Calculations on oxygen vacancy (V_O) in amorphous indium tantalum oxide with In:Ta = 5:1 (site-averaged, Fermi level at the conduction band minimum (n-type limit), ½O<sub>2</sub> reference) with HSE06 (remark: a learned potential made the glass; not checked against measurements; single trapped electrons weren't searched, and may be lower in hybrids; some of its traps are shallow in r2SCAN, and may ionise in a larger cell; at some sites another trap is over 1 eV lower) yield a formation energy in charge state 0 of 3.36 eV.